DFT (r2SCAN) run on Sc₄Bi₂O (space group I4/mmm) finished: formation energy = -1.4 eV/atom
DFT (r2SCAN) run on CaLaAuIn (space group F4̄3m) finished: shear modulus = 17.4 GPa, Young's modulus = 47.0 GPa, Poisson ratio = 0.36, density = 7.40 g/cm³, hydrostatic bulk modulus = 54.2 GPa, universal anisotropy index = 1.7
r²SCAN+rVV10 run on C₂₀H₃₀Cl₂MnN₈O₄ (space group P1̄) finished: mean Bader charge (Mn) = 1.51 e, mean Bader charge (C) = 0.36 e, mean Bader charge (O) = -0.58 e, mean Bader charge (N) = -0.92 e, mean Bader charge (H) = 0.09 e, mean Bader charge (Cl) = -0.76 e
r²SCAN+rVV10 run on Cs2CaSn2S4 (space group C2/m) finished: volume = 31 Å³/atom
r²SCAN shifted to the HSE06 gap + SOC run on Na2Au2ThTe4 (space group C2/m) finished: refractive index at 589 nm (along b) = 3.58, refractive index at 589 nm (at 15° from c) = 3.68, refractive index at 589 nm (at 38° from a) = 3.75
DFT (r2SCAN) run on Pd₈InTe₂ (space group C2/m) finished: formation energy = -0.4 eV/atom
DFT (r2SCAN) run on BaMn₂FeH₈ (space group P3̄) finished: formation energy = -0.3 eV/atom
r²SCAN+U run on LuPu₂O₆ (space group Immm) finished: states at the Fermi level = 0.12 per eV per atom
r²SCAN+rVV10 run on C₁₆H₃₂N₂O₉ (space group C2) finished: elastic constant (C46) = 0.8 GPa
r²SCAN+rVV10 run on Ba₆Sn₂NF (space group Fm3̄m) finished: permittivity at 633 nm (ε1) = 7.5, permittivity at 633 nm (ε2) = 12
DFT (r2SCAN) run on tau-Sc₂Ni₂₁B₆ finished: interband ε2 (3 eV) = 13, interband ε2 (5 eV) = 7.9
r²SCAN+rVV10 run on ordered CsMg₀.₅Zn₀.₅As (space group Ibam) finished: electrons per atom (filled shells, As 4p) = 4.8, band centre from the valence band top (filled shells, As 4p) = -1.69 eV